Calculated properties

Q: What does PBEsol give for BaAl₂Te₂Se₂ (Pnc2)?
A: The lowest optical phonon at the zone centre (negative if imaginary) is 28.28 cm⁻¹, the mean electronic relative permittivity is 6.367 and the long-wavelength refractive index (mean over directions) is 2.523.

Task: estimate the PBEsol result for Sn₂SiGe₅ (Cm) (+3% (001) biaxial strain).
Answer: lowest optical phonon at the zone centre (negative if imaginary) 47.71 cm⁻¹

Task: estimate the r2SCAN result for MgCd₃Hg₂Te₆ (P3m1) (uniaxial strain ε = +3.6% along [11̄00]).
Answer: lowest optical phonon at the zone centre (negative if imaginary) 16.02 cm⁻¹

Q: What does PBEsol give for AgCd2InS4 (I-42m) (-4.5% biaxial strain in the (001) plane)?
A: The lowest optical phonon at the zone centre (negative if imaginary) is 38.86 cm⁻¹.

Q: What does PBEsol give for yavapaiite-type BaHfP₂O₈ (uniaxial strain ε = -0.75% along [001])?
A: The lowest optical phonon at the zone centre (negative if imaginary) is 29.74 cm⁻¹, the mean electronic relative permittivity is 3.043 and the long-wavelength refractive index (mean over directions) is 1.744.

Q: What does HSE06 give for ZrRu₄Ga₃ (P4/mmm)?
A: The lowest optical phonon at the zone centre (negative if imaginary) is 124.4 cm⁻¹.

Q: What does MACE-MPA-0 (machine-learned potential) give for YHf₂N₃ (P3̄m1)?
A: The lowest optical phonon at the zone centre (negative if imaginary) is 85.44 cm⁻¹.

Q: What does MACE-MPA-0 (machine-learned potential) give for Sc2HfAlC (P4/mmm)?
A: The lowest optical phonon at the zone centre (negative if imaginary) is 116.8 cm⁻¹.

Q: What does HSE06 give for W3B2 (P4/mbm)?
A: The lowest optical phonon at the zone centre (negative if imaginary) is 100.1 cm⁻¹.

Q: What does HSE06+D3(BJ) give for SbS (P-3m1)?
A: The lowest optical phonon at the zone centre (negative if imaginary) is 19.56 cm⁻¹.

Q: What does PBEsol give for TaWMoN₃ (R3)?
A: The lowest optical phonon at the zone centre (negative if imaginary) is 165.8 cm⁻¹.

Task: estimate the PBEsol result for YAlCO (R3̄m).
Answer: lowest optical phonon at the zone centre (negative if imaginary) 105.8 cm⁻¹

Task: estimate the PBEsol result for Y₂HfN₃ (P3̄m1).
Answer: lowest optical phonon at the zone centre (negative if imaginary) 109.2 cm⁻¹, resistivity from phonons at 300 K (in the basal plane) 13.16 μΩ cm, resistivity from phonons at 300 K (along c) 16.13 μΩ cm, electron-phonon coupling constant λ 0.357 and electrons' mean free path at 300 K 11.60 nm

Q: What does PBEsol give for Y₃RhIn₂Al₃ (P6̄2m)?
A: The lowest optical phonon at the zone centre (negative if imaginary) is 103.6 cm⁻¹, the resistivity from phonons at 300 K (in the basal plane) is 26.06 μΩ cm, the resistivity from phonons at 300 K (along c) is 28.80 μΩ cm, the electron-phonon coupling constant λ is 0.207 and the electrons' mean free path at 300 K is 9.753 nm.

Task: estimate the r2SCAN result for CaHgCl₂ (R3̄m) (+1.12% shear, axes [0001] and [112̄0]).
Answer: lowest optical phonon at the zone centre (negative if imaginary) 16.19 cm⁻¹, mean electronic relative permittivity 3.105 and long-wavelength refractive index (mean over directions) 1.762

Task: estimate the PBEsol result for BiO₂ (C2/c).
Answer: lowest optical phonon at the zone centre (negative if imaginary) 51.53 cm⁻¹

Task: estimate the PET-OMat-S (machine-learned potential) result for ZrMo₂SiC₄ (P3m1).
Answer: lowest optical phonon at the zone centre (negative if imaginary) 88.67 cm⁻¹

Q: What does PET-OMat-S (machine-learned potential) give for Nb₂Co₃Al (Cmmm)?
A: The lowest optical phonon at the zone centre (negative if imaginary) is 73.04 cm⁻¹.

Task: estimate the PET-OMat-S+D3(BJ) (machine-learned potential) result for YScAl₂N₄ (C2/m).
Answer: lowest optical phonon at the zone centre (negative if imaginary) 187.1 cm⁻¹

Q: What does PBEsol give for PdAu (C2/m)?
A: The lowest optical phonon at the zone centre (negative if imaginary) is 74.85 cm⁻¹.

Q: What does r2SCAN give for RuCuAl (P4/nmm)?
A: The lowest optical phonon at the zone centre (negative if imaginary) is 127.9 cm⁻¹.

Task: estimate the PBEsol result for Ti₂TaAl₅ (Pmmm).
Answer: lowest optical phonon at the zone centre (negative if imaginary) 143.1 cm⁻¹, electron-phonon coupling constant λ 0.235 and electrons' mean free path at 300 K 11.28 nm

Task: estimate the GFN1-xTB (tight binding) result for Al5P4Sb (R3m).
Answer: lowest optical phonon at the zone centre (negative if imaginary) 18.64 cm⁻¹

Q: What does MACE-MPA-0 (machine-learned potential) give for K₂HgTe₂ (I4/mmm) (remark: doubtful: it relaxed to a cell whose proportions differ from the given one's by over 8%)?
A: The lowest optical phonon at the zone centre (negative if imaginary) is 16.12 cm⁻¹.

Task: estimate the PET-MAD-S 1.6 (machine-learned potential) result for chalcopyrite CuTlTe₂ (-1% (001) biaxial strain).
Answer: lowest optical phonon at the zone centre (negative if imaginary) 42.86 cm⁻¹

Task: estimate the r2SCAN result for Mg₃Nb₂O₈ (C2/m) (uniaxial strain ε = -3% along [001]).
Answer: lowest optical phonon at the zone centre (negative if imaginary) 124.8 cm⁻¹

Task: estimate the HISS result for FeOsRhGe (F4̄3m).
Answer: lowest optical phonon at the zone centre (negative if imaginary) 185.3 cm⁻¹

Q: What does PBEsol give for In₄Ga₂As₃Sb₃ (P3m1) (uniaxial strain ε = +0.5% along [11̄00])?
A: The lowest optical phonon at the zone centre (negative if imaginary) is 23.81 cm⁻¹.

Q: What does vdW-DF2 give for Ag₂CdGeSe₃Te (Cm) (ε_biax = +1.6% in the (010) plane, all other strains zero)?
A: The lowest optical phonon at the zone centre (negative if imaginary) is 24.52 cm⁻¹.

Q: What does r2SCAN give for Hf₂NbRh₆Zn₃ (Immm) (uniaxial ε_[010] = -2.25%, ε⊥ = 0)?
A: The lowest optical phonon at the zone centre (negative if imaginary) is 74.75 cm⁻¹.

Q: What does PET-MAD-S 1.6 (machine-learned potential) give for CsKAuAs (Ama2)?
A: The lowest optical phonon at the zone centre (negative if imaginary) is 39.12 cm⁻¹.

Task: estimate the HSE06 result for LiIn₂SbTe₂ (I4̄m2) (+1.5% (110) biaxial strain).
Answer: lowest optical phonon at the zone centre (negative if imaginary) 41.33 cm⁻¹